DFT results

[r²SCAN] Ga2Ti2O7 (space group C2/m), (20-1) surface: surface energy σ = 0.84 J m⁻²
[r²SCAN] CaLu2O4 (space group Fd-3m), (211) surface (remark: may be polar): surface energy σ = 1.60 J m⁻²
[r²SCAN] BaAu2 (space group P6/mmm), (10-12) surface: surface energy σ = 0.65 J m⁻²
[r²SCAN] SrLaC4 (space group Imma), (001) surface: surface energy σ = 0.52 J m⁻²
[GGA-PBEsol] V2Mo3H (space group I-4m2), (118) surface: surface energy σ = 3.08 J m⁻²
[r2SCAN+U] LuCu6Ta7O22 (space group C2), (010) surface: surface energy σ = 1.25 J m⁻²
[r2SCAN+rVV10] In4Al15BAs20 (space group P1), (102) surface: surface energy σ = 0.81 J m⁻²
[r2SCAN+D4] ZrTe2Se (space group P2_1/m), (10-2) surface: surface energy σ = 0.17 J m⁻²
[r²SCAN] Mg5WC4 (space group Pmmn), (201) surface: surface energy σ = 1.54 J m⁻²
[r²SCAN] LaSiAsP2 (space group Pna2_1), (130) surface: surface energy σ = 0.76 J m⁻²
[r2SCAN+rVV10] cubic K2Sn2O3, (301) surface (remark: may be polar): surface energy σ = 0.71 J m⁻²
[r²SCAN] Mg2InGa4 (space group Imm2), (011) surface: surface energy σ = 0.74 J m⁻²
[r²SCAN] stannite Cu2ZnSiS4 (space group I-42m), (105) surface: surface energy σ = 0.60 J m⁻²
[r2SCAN+rVV10] CsRbMgHg2Te4 (space group Ima2), (130) surface (remark: perhaps lowered by a distortion): surface energy σ = 0.25 J m⁻²
[r²SCAN] Bi4Ta6Nb12O13 (space group P4/mmm), (001) surface: surface energy σ = 0.37 J m⁻²
[r²SCAN] HoGaO3 (space group Pnma), (100) surface: surface energy σ = 1.50 J m⁻²
[r²SCAN] In3Se2S2 (space group C2/m), (40-1) surface: surface energy σ = 0.21 J m⁻²
[r²SCAN] NbW3 (space group Fm-3m), (331) surface: surface energy σ = 3.50 J m⁻²
[r²SCAN] BaLaGaO4 (space group P2_12_12_1), (111) surface: surface energy σ = 1.08 J m⁻²
[GGA-PBEsol] RuRhAl2 (space group Fm-3m), (111) surface: surface energy σ = 2.99 J m⁻²
[r²SCAN] Ni4H3 (space group Cmmm), (110) surface: surface energy σ = 1.35 J m⁻²
[r²SCAN] Cu2CoAlO4 (space group P-3m1), (10-10) surface, no spin: surface energy σ = 1.26 J m⁻²
[r2SCAN+rVV10] Si3As4O12 (space group R3c), (10-14) surface: surface energy σ = 0.54 J m⁻²
[r²SCAN] Cu4Hg2Zn (space group R-3), (10-11) surface (remark: perhaps lowered by a distortion): surface energy σ = 0.94 J m⁻²